{"compound": "Mo3S4", "space_group": "R-3, #148", "system": "structure optimized with r2SCAN", "method": "r2SCAN + spin-orbit coupling", "average Fermi velocity [×10⁵ m/s]": 1.96}
{"compound": "bare NiAl(110)", "system": "C atom (bonded to 3 H and N; one of 8 alike) of intact adsorbed Hf(NMe2)4, coverage 1.08 per nm²", "method": "r2SCAN ΔSCF on r2SCAN+rVV10 geometries", "remark": "its lab check passed, but had no case like this", "BE(C 1s) relative to the Fermi edge with single-line experimental calibration [eV]": 285.34}
{"compound": "Mo(110) (clean surface)", "system": "reaction ZnEt2 → C4H9Zn* + H* (by C-H scission; ZnEt2 = diethylzinc), 1.12 nm² supercell", "method": "r2SCAN+rVV10", "remark": "not checked against measurements; other bonds change too", "reaction energy from the separated reactants to the adsorbed products, with the surface annealed [eV]": -3.25}
{"compound": "H-terminated Si(111) with one H per top-layer Si atom", "system": "etch step (*Si)SiH3 + HF(g) → *SiH + SiH3F(g) (HF breaking the last Si-Si back bond), 1.15 nm² surface cell", "method": "ωB97M-V//r2SCAN+rVV10 with a CCSD(T) cluster correction", "remark": "r2SCAN+rVV10 missed its lab check on barriers", "ΔE‡ relative to the adsorbed state [eV]": 1.77, "transition-state energy relative to the separated reactants [eV]": 1.65, "barrier for the reverse step, starting from the adsorbed products [eV]": 2.73}
{"compound": "SiH3(NMe2) adsorbed on bare wurtzite ZnO(10-10)", "system": "coverage 0.75 per nm², reacted: split into SiC2H8N (on O and Zn) and H (on Zn), 1 Si-H bond opened", "method": "rev-vdW-DF2//r2SCAN+rVV10", "remark": "not checked against measurements; other products may be lower", "reaction energy for chemisorption from the gas, with reaction at the surface (negative = exothermic) [eV]": -2.43}
{"compound": "bare TiN(100)", "system": "MoCl5 adsorbed on a full inhibitor layer of methanethiol (bound by MeSH → CH3S* + ½ H2; 6.2 per nm²), 1.78 nm² cell, gas at 10 Pa", "method": "transition-state theory on optB88-vdW//r2SCAN+rVV10", "remark": "not checked against measurements; it binds more strongly between the inhibitors; its electronic state is in doubt; the adsorbed precursor is ionized, so this holds only at about one per cell; with estimated vibrations", "log10 θ_mol,eq (fractional, non-reactive) at 400 °C": -3.4}
{"compound": "a free-standing (011) film of 5 cation layers cut from polar orthorhombic (Pca21) Hf0.5Zr0.5O2", "system": "polar axis c, Hf and Zr in alternate planes, bare", "method": "PBEsol on r2SCAN+rVV10 geometries", "remark": "not checked against measurements; it may have no barrier to the lower form; only metastable", "vacuum level difference between the polar faces (positive minus negative) [eV]": -1.30}
{"compound": "C on B's site beside C on N's site in free-standing monolayer h-BN", "method": "dielectric-dependent range-separated hybrid r2SCAN", "remark": "such values missed their lab check", "ε(1+/0) − E_v [eV]": 1.16, "(+1/0) charge transition level relative to the vacuum level [eV]": -6.68, "acceptor ionization energy (0/1-) [eV]": 7.26, "(0/-1) charge transition level relative to the vacuum level [eV]": -0.58}
{"compound": "aqueous conversion of [Hg(C3H4N2)(H2O)5]²⁺ (octahedral, singlet, ligand bound by 1 ring N, protonated at ring N) to [Hg(C3H4N2)(H2O)4]²⁺ (trigonal bipyramidal, singlet, ligand bound by 1 ring N, protonated at ring N)", "system": "balanced by liquid water; ligand, in any protonation state: pyrazole", "method": "ωB97M-V/SMD//B3LYP-D4 with 12 explicit outer waters and a learned potential's vibrations", "remark": "not checked against measurements; unsure by about 10 kJ/mol", "standard Gibbs energy difference (products − reactants) at 25 °C [kJ mol⁻¹]": 7.0}
{"compound": "SiO2 on polar 4H-SiC surfaces", "system": "Si atom (bonded to 3 O at 1.62 to 1.65 Å; 1.4 Å from the defect's centre; 4.6 Å into the amorphous SiO2 from the interface at the C face (000-1) of 4H-SiC) at an O vacancy (charge 0; 3.8 Å into the amorphous SiO2 from the interface at the C face (000-1) of 4H-SiC) in a stack", "method": "PBEsol ΔSCF on HSE06 geometries", "remark": "atoms' shifts narrowly missed their lab check; one small model of the interface; the frozen core made Si's shifts 12% too large in test molecules; includes this model's interface dipole", "ΔE_B(Si 2p) relative to the mean E_B inside the 4H-SiC without the defect [eV]": 1.94, "silicon 2p chemical shift excluding final-state screening, referred to the average photoemission line inside the defect-free SiC (4H polytype) [eV]": 1.17, "final-state (FS) part of the silicon 2p photoemission line shift from the interior average of the 4H-SiC in the absence of the defect [eV]": 0.77}
{"compound": "amorphous In-Ga-Zn oxide (In:Ga:Zn = 1:2:1)", "system": "O atom (bonded to 1 Ga and 2 Zn; 3.29 Å from the defect) at an O vacancy holding one H (charge +1; as H on metal; the missing O was bonded to 1 In, 2 Ga and 1 Zn; nearest metals Zn at 1.9 Å, In at 2.0 Å, Ga at 2.4 Å, Ga at 2.9 Å and Ga at 3.2 Å)", "method": "HSE06 on r2SCAN geometries", "remark": "such values missed their lab check; a learned potential made the glass; includes a lasting rearrangement of the glass", "¹⁷O quadrupole coupling C_Q (eQV_zz/h) [MHz]": 4.56}
{"compound": "hydroxyl-terminated α-Al2O3(0001), 15.3 bridging OH per nm²", "system": "reaction O-H* + O-SiH2(NEt2)* → (O)2SiH2* + HNEt2 (later ligand exchange; following O-H* + SiH2(NEt2)2 → O-SiH2(NEt2)* + HNEt2; the grafted Si is bonded to one O of the surface), 1.37 nm² surface cell", "method": "rev-vdW-DF2//r2SCAN+rVV10", "remark": "not checked against measurements", "reaction energy to the separated products at the best site found [eV]": 0.47, "reaction energy to the adsorbed products, before desorption [eV]": 0.41}